Computed values

Within DFT (PBEsol), Ba1 Ga1 Sc1 Te4 (P-42m) (lattice parameters set to BaAlGaTe4 values) is found to have a minimum optical phonon frequency ω_min at the Γ point (imaginary modes negative) of 21.22 cm⁻¹, a mean clamped-ion dielectric constant of 8.518, a zero-frequency electronic refractive index (directional average) of 2.919 and a birefringence (ne − no) of 0.294. F6 Rb1 Ta1 (Fm-3m) (+1% [001] uniaxial strain) was studied in r²SCAN+D3(BJ)-ATM (remark: without LO-TO splitting), where its highest optical phonon frequency at Γ equals 694 cm⁻¹. Ge3 S2 Se1 (C2/c) was studied in r²SCAN+rVV10, where its mean atomic volume equals 20.3 Å3/atom. Within hybrid DFT (HSE06), IrN2 (P21/c) (+2.4% biaxial strain in the (010) plane, other dimensions held) is found to have a theoretical minimum direct band gap of 1.639 eV, an E_strained − E_unstrained of 31.39 meV atom⁻¹ and an average in-plane stress (σxx + σyy)/2 (tensile > 0) of 21.98 GPa.